Task: estimate the r2SCAN+D3(BJ)-ATM result for Al substituting for Cd in ilmenite CdSnO3 (R-3) (1 in 8).
Answer: substitution energy E_sub -2.27 eV

Q: What does TM give for Pt substituting for Ir (site 2 of 2) in TaIr (No. 51) (1/12 substitution) (remark: doubtful: it includes the strain energy of another functional's geometry)?
A: The substitution energy E_sub is -0.17 eV.

Task: estimate the EAM (force field) result for a (11-20) slab of Ti3MoAl2 (No. 164) (slab thickness = 8.9 Å).
Answer: surface energy σ 1.23 J/m2

Task: estimate the r²SCAN result for a (11-20) slab of NiAs-type CoSb (slab thickness = 3.8 Å).
Answer: net spin moment 0.38 μ_B/atom

Task: estimate the TM result for Fe3NiN (Pm-3m).
Answer: electronic DOS in a window of about ±0.4 eV centered on the Fermi energy 0.894 states/eV per atom, spin polarisation of the electronic states near the Fermi level -57.93 % and maximum site-projected spin moment 2.442 μB

Q: What does TASK give for Mo2S2SeTe (Pm)?
A: The harmonic mean of the directional hole effective masses is 1.016 mₑ.

Task: estimate the r²SCAN result for a (11-20) slab of Cr4AuGaC2 (No. 187) (slab thickness = 4.3 Å) (remark: doubtful).
Answer: surface energy σ 1.84 J/m2

Q: What does GGA-PBEsol give for MgCuP (No. 194)?
A: The electronic DOS in a window of about ±0.4 eV centered on the Fermi energy is 0.124 states/eV per atom.

Task: estimate the HSE result for the (110) surface of Ti4AlSb (C2/m) (3.4 Å film) (remark: doubtful: it includes the strain energy of another functional's geometry).
Answer: surface energy σ 2.02 J/m2

Task: estimate the GGA-PBEsol result for a neutral Ge vacancy in Pd3Ni3GeSi5 (P4mm) (48-atom cell).
Answer: electronic DOS in a window of about ±0.4 eV centered on the Fermi energy 0.267 states/eV per atom

Task: estimate the HSE result for ordered Cd0.5Hg0.5S0.5Se0.5 (No. 156).
Answer: calculated maximum gap around the Fermi energy 0.492 eV and calculated HOMO-LUMO gap 0.492 eV

Q: What does HSE12 give for a (0 1 0) slab of Y2Zr2O7 (No. 12) (slab thickness = 4.7 Å)?
A: The calculated VBM–CBM gap is 4.99 eV.